- CuInSiSe$_{4}$ in I$\bar{4}$: GGA-PBEsol hole effective mass (harmonic mean over directions) 0.311 m₀, modulus of rigidity (Hill average) 19.72 GPa, Hill Young's modulus E$_{H}$ 50.49 GPa, single-crystal elastic constant C11 58.12 GPa, single-crystal elastic constant C12 21.11 GPa
- HfZrPtS$_{6}$ in P3m1: DFT-LDA (remark: doubtful: the gap is so narrow that the bands may be inverted) hole effective mass (harmonic mean over directions) 0.725 m₀
- Hf$_{4}$N$_{4}$AtBr$_{3}$ in Fmm2: r2SCAN+D3(BJ) hole effective mass (harmonic mean over directions) 0.555 m₀, highest Gamma-point phonon wavenumber of the calculated cell 794.8 cm-1, enthalpy of mixing ΔH$_{mix}$ from the Pmmn end members HfNAt and HfNBr -0.982 meV per atom
- Ag$_{2}$TlBiI$_{4}$Br$_{2}$ in P1: r2SCAN+SOC hole effective mass (harmonic mean over directions) 1.020 m₀